Computed values

r2SCAN+rVV10//rev-vdW-DF2 predicts that the surface step N₂H₄* + Cl* → NH₂NH* + HCl* on an Rh(111) slab carrying 6.0 preadsorbed Cl atoms per nm² (1.01 nm² surface supercell) (remark: the same calculation in rev-vdW-DF2 missed its lab check on clean surfaces' barriers; the slab's lower magnetic state isn't used) has an activation barrier from the separately adsorbed reactants of 1.63 eV, a reverse activation barrier from the separately adsorbed products of 0.66 eV and an energy of the transition state less that on the clean surface, both relative to the gas of 0.41 eV.
r²SCAN predicts that N on O's site in amorphous In-Ga-Zn oxide (In:Ga:Zn = 2:1:1) (at an O site originally bonded to Ga at 1.86 Å, Ga at 1.90 Å, In at 2.05 Å) (remark: a learned potential made the glass; not checked against measurements, and a related check on crystals missed; a single hole may be bound too weakly; one site in one model) has an effective correlation energy U of 1.08 eV.
B2GP-PLYP-D3(BJ)//ωB97X-D3(BJ) predicts that the gas-phase dissociative ionization e⁻ + BH2(SiMe3) → BH(SiMe3)⁺ + H + 2 e⁻ (remark: not checked against measurements) has a thermochemical threshold energy at 0 K of 11.05 eV.
HSE predicts that YAuGe (P6₃mc, hexagonal) (r2SCAN-relaxed structure) (remark: its Fermi surface is small, so slight doping could change this greatly) has a ballistic conductance per area (across the (0001) plane) of 0.0309 ×10¹⁵ S/m², a ballistic conductance per area (across the (10-10) plane) of 0.0538 ×10¹⁵ S/m², a ballistic conductance per area (across the (11-20) plane) of 0.0551 ×10¹⁵ S/m² and a ballistic conductance per area (across the (10-11) plane) of 0.0502 ×10¹⁵ S/m².
ωB97X-D3(BJ) predicts that gaseous VCl⁻ (quartet, anion of: vanadium monochloride) has a zero-point energy of 0.019 eV and a harmonic wavenumber of 308 cm-1.
LAK on r2SCAN geometries predicts that an In atom (bonded to 5 O; 3.13 Å from the defect) at an O vacancy holding one H (charge +1; as H on metal; the missing O was bonded to 2 In and 1 Ga; nearest metals In at 2.0 Å, Ga at 2.0 Å, In at 2.1 Å, Ga at 3.0 Å and In at 3.5 Å) in InGaZnO₄ (amorphous, low density, 5.24 g/cm³) (remark: such values missed their lab check, which had only other elements; a learned potential made the glass) has a quadrupole coupling C_Q of ¹¹⁵In of -389 MHz.
transition-state theory on ωB97M-V//PBE0-D3(BJ) predicts that the gas-phase reaction Be(OiPr)2 → Be(OH)(OiPr) + propene (remark: not checked against measurements) has a log10 of the high-pressure rate constant in s⁻¹ (200 °C) of -15.8, a log10 of the high-pressure rate constant in s⁻¹ (300 °C) of -10.6 and a log10 of the high-pressure rate constant in s⁻¹ (400 °C) of -7.0.
r2SCAN+rVV10 predicts that a shorted capacitor of polar (Pca21) Hf0.5Zr0.5O2 (001) on W(110) and under Mo(110) (8 cation planes thick, ordered alloy, bcc W and bcc Mo strained to fit the film, abrupt single-domain model, polarization counted from cubic fluorite, polarized toward the top interface, at the interface that the polarization points toward) (remark: not checked against measurements; the film reconstructed here) has an areal density of contacts from the film's O to the electrode's Mo of 11.4 per nm², a shortest length of contacts from the film's O to the electrode's Mo of 2.11 Å, a mean length of contacts from the film's O to the electrode's Mo of 2.17 Å, an areal density of contacts from the film's Hf to the electrode's Mo of 13.9 per nm², a shortest length of contacts from the film's Hf to the electrode's Mo of 2.79 Å and a mean length of contacts from the film's Hf to the electrode's Mo of 3.27 Å.
harmonic transition-state theory on optB88-vdW//rev-vdW-DF2 predicts that the reaction Ru(EtCp)(dmpd)* → Ru(cyclo[C(CHCH3)CHCHCHCH])(dmpd)* + H* on Ru(0001) precovered with 7.5 NH per nm² (1.59 nm² cell, dmpd: 2,4-dimethylpentadienyl) (remark: the same calculation in rev-vdW-DF2 missed its lab check on clean surfaces' barriers; may be too fast, as any rise to the separated fragments isn't counted) has a log10 of the forward rate constant in s⁻¹ (200 °C) of 3.4, a log10 of the forward rate constant in s⁻¹ (300 °C) of 5.0 and a log10 of the forward rate constant in s⁻¹ (400 °C) of 6.0.
ωB97X-D3(BJ) gives the activated complex in the gas-phase addition reaction between MoO₂Cl₂ and N₂H₄ that gives MoO(NH₂NH)(OH)Cl₂ (along the singlet reaction coordinate) a magnitude of the imaginary frequency of 1505 cm-1 and a total Hirshfeld charge on the first reactant's atoms of -0.20 e.
PBEsol on HSE06 geometries predicts that the mean line of the regular O atoms inside the amorphous InGaZnO4 in a stack of amorphous SiO2 on amorphous InGaZnO4 (model 2) (remark: one small model of the interface) has a standard deviation over atoms of the initial-state O 1s shift of 0.33 eV.
ωB97M-V//ωB97X-D3(BJ) gives TaI⁺ formation from gas-phase TaI₂ (e⁻ + TaI₂ → TaI⁺ + I + 2e⁻) (remark: not checked against measurements; includes a large, rough spin-orbit shift; a ground state's spin is unsure) a thermochemical threshold energy at 0 K of 10.80 eV.
ωB97M-V/SMD//B3LYP-D4 predicts that Sn–O bond cleavage in Sn(OH)₃-OSn(OH)₃ (a cluster model of SnO₂) by aqueous NH₂OH attacking through its O atom (1 M etchant, 3 more waters treated explicitly, bond from the metal to the incoming group forms first) (remark: this method missed its lab check; no saddle was found, so a constrained structure stands in for it; includes the metal's uptake of water; the metal may hold too few waters; forms with a further bridge, which can be much lower, were left out) has an electronic energy of the fourth transition state relative to the separated reactants (Sn-O breaks) of -121.8 kJ/mol.
r2SCAN with semicore states gives the 28 Zn atoms in a-In–Ga–Zn–O with cation ratio In:Ga:Zn = 2:1:2 (defect-free quenched configuration #2) (remark: such values missed their lab check; a learned potential made the glass) a mean size of the quadrupole coupling C_Q of ⁶⁷Zn (over all) of 22.2 MHz, a mean size of the quadrupole coupling C_Q of ⁶⁷Zn (over the 22 bonded to 4 O) of 23.7 MHz and a mean size of the quadrupole coupling C_Q of ⁶⁷Zn (over the 6 bonded to 5 O) of 16.6 MHz.
r2SCAN+rVV10 predicts that Al₀.₇₅Sc₀.₂₅N with 8.33% cation-site Gd doping in the layered-hexagonal (h-BN-type) phase, layers held planar (zero pressure, one Al₃₂Sc₁₂Gd₄N₄₈ SQS) has a volume per cation site of 22.59 Å³ and a c/a ratio of 1.262.
r2SCAN + Landauer transport predicts that the Σ19 (116)[1-10] symmetric tilt grain boundary in CsCl-type NiAl (remark: this method missed its lab check on pure metals' clean boundaries) has a specific resistance of 0.542 fΩ m², a mean electron reflection probability of 34.9 % and a Landauer conductance per area of 0.6439 ×10¹⁵ S/m².
GGA-PBEsol predicts that perovskite SrTiO3 ((111) film clamped to the lattice of BaSnO3, space group Cc, pseudocubic axes a ≤ b ≤ c) (remark: not checked against measurements; the cell is polar, so this may be a frozen ferroelectric's response; omits the quantum motion that keeps real SrTiO3 non-polar) has an ionic polarization from formal charges of 42.1 μC/cm².
transition-state theory on optB88-vdW//r2SCAN+rVV10 gives the reaction Si-H* + Ru(tmm)(CO)3 → Si-Ru(CO)3(tmm·H)* (Ru(tmm)(CO)3 = tricarbonyl(trimethylenemethane)ruthenium) on hydrogen-passivated Si₀.₅Ge₀.₅(100)-(2×1) surface with a single H on every dimer atom (surface cell area 1.22 nm², p = 10 Pa) (remark: r2SCAN+rVV10 missed its lab check on sticking probabilities; from a constrained structure, not a true saddle; one random arrangement of the alloy; with estimated vibrations) a log10 of the rate constant of the reaction from the adsorbed state in s⁻¹ (250 °C) of -4.7.
DD-PBE0 on HSE06 geometries predicts that the Gaᵢ defect in GaN (gallium nitride) (charge +2, spin 1/2, about C3v symmetry, nucleus: N with 5 Ga at 1.95 to 2.23 Å, 1.95 Å from the atom with the most spin, mean of 3 alike) has an isotropic ¹⁴N hyperfine coupling a of 33.6 MHz, an axial ¹⁴N hyperfine coupling b (A∥ = a + 2b) of 3.34 MHz, a quadrupole coupling eQVzz/h of ¹⁴N of 0.71 MHz and a net spin on the atom (in its Voronoi cell) of 0.070 electrons.
optB88-vdW//r2SCAN+rVV10 predicts that the reaction [C5H7O2]* + RuO4 → [C5H7O2]O2RuO2* at a full inhibitor layer of acetylacetone (enol) (bound by Hacac + NH2* → C5H7O2* + NH3; 3.4 per nm²), less one molecule per cell, on NH₂/NH-terminated amorphous Si₃N₄ (4.3 NH₂/nm², 4.3 NH/nm²) (1.16 nm² surface unit cell) (remark: not checked against measurements; its edge-sharing tetrahedra may be unusually reactive; one patch of a glass that a learned potential made; the slab has a lower form) has a reaction energy (from the separated reactants to the adsorbed products) of -1.55 eV.
transition-state theory on r2SCAN+rVV10 predicts that bis(ethylbenzene)molybdenum adsorbed on a full inhibitor layer of acetylacetone (enol) (bound by Hacac + OH* → C5H7O2* + H2O; 3.6 per nm²), less one molecule per cell, on amorphous Al₂O₃ surface with an OH density of 7.2 nm⁻² (surface cell area 1.11 nm², p = 10 Pa) (remark: not checked against measurements; crowded by its periodic images; one patch of a glass that a learned potential made; the slab has a lower form; with estimated vibrations) has a log10 of the equilibrium fractional coverage by the intact molecule, ignoring reactions (250 °C) of -8.0.
RPBE predicts that In/W(110) (single adatom) (unreacted adsorbed state) (remark: the same calculation in r2SCAN+rVV10 missed its lab check) has a binding energy against the free atom (positive if bound) of 2.55 eV.
LAK on r2SCAN geometries gives an O atom (bonded to 1 In and 2 Ga; 3.60 Å from the defect) at interstitial H (charge -1; as H on metal; nearest metals Zn at 1.6 Å, Zn at 2.0 Å, Ga at 2.5 Å, In at 3.2 Å and In at 3.2 Å) in amorphous In-Ga-Zn oxide (In:Ga:Zn = 4:2:3) (remark: such values missed their lab check; a learned potential made the glass; usually not the lowest form at this charge) a quadrupole coupling C_Q of ¹⁷O of -4.78 MHz.
GGA-PBEsol predicts that Zn on Si's site in 4H-SiC (P63mc) (4H polytype, hexagonal (h) Si site, neutral, 2 unpaired electrons) (remark: rough, as its electronic state depends on the k-points; sensitive to a small gap between the defect's levels) has an on-site force constant of Zn (softest direction) of 9.5 eV/Å², an on-site force constant of Zn (intermediate direction) of 11.3 eV/Å² and an on-site force constant of Zn (stiffest direction) of 12.4 eV/Å².
r2SCAN+rVV10 gives a single Cu adatom at a B-type step on Cu(111) with Ta in every other edge site (remark: the adatom is metastable, as it's lower once it enters or rearranges the surface; the added element's arrangement is assumed) a distance to the nearest Cu atom (at the step's foot) of 2.38 Å, a Bader charge (at the step's foot) of -0.15 e and a magnitude of its Hirshfeld spin moment (at the step's foot) of 0.00 μB.
r2SCAN+rVV10 predicts that H-covered TiN(100) at a coverage of 22.4 H atoms/nm², starting from the clean surface (surface unit cell of 0.71 nm²) (remark: a rebuilt layer, which a real surface needn't reach; from a provisional projection) has a mean ICOHP of the intact back bonds to Ti before the modification (lifted surface N bonded to 3 H of the added atoms) of -3.40 eV and a mean ICOHP of the intact back bonds to Ti after the modification (lifted surface N bonded to 3 H of the added atoms) of -2.57 eV.
HSE gives the F_N defect in sinoite (disilicon dinitride oxide) (remark: the host's gap may be too narrow) a transition level above valence band (+2/0) of 2.65 eV and a transition level below conduction band (+2/0) of 3.95 eV.
r²SCAN predicts that a suspended (101)-oriented film, 1.78 nm in thickness, of WSi₂ (tungsten disilicide) (I4/mmm, tetragonal) (18 atomic layers, Si termination top and bottom, bulk-truncated d12(Si–W) = 0.99 Å) has a density of states at the Fermi level of 0.371 states/(eV atom).
ωB97M-V//ωB97X-D3(BJ) gives loss of F⁺ from gas-phase SOF⁺ leaving neutral SO (remark: not checked against measurements) a dissociation energy at 0 K of 11.40 eV.
HSE06 on r2SCAN+rVV10 geometries gives hexagonal AlN (layered, basal planes fixed flat) with site occupancies of 4.17% Hf (cation) and 4.17% C (anion) (zero pressure, one Al₄₆Hf₂C₂N₄₆ SQS) (remark: this method missed its lab check) a calculated band gap (counting any defect levels) of 4.42 eV.
ωB97M-V//ωB97X-D3(BJ) predicts that the gas-phase dissociative ionization e⁻ + ZrCl3(OCH2CF3) → ZrCl2(OCH2CF3) + Cl⁺ + 2 e⁻ (remark: not checked against measurements) has a thermochemical threshold energy at 0 K of 17.93 eV.
B3LYP-D4/C-PCM predicts that the third transition state in the aqueous cleavage of the Ge-Ge bond of GeH(GeH3)F-GeH3 (a cluster model of germanium) by F⁻ (3 further explicit waters, etchant at 1 mol/L, associative path; at this point: H transfer) has a Ge-Ge distance (bond to the leaving group) of 4.203 Å and a magnitude of the imaginary frequency of 568 cm-1.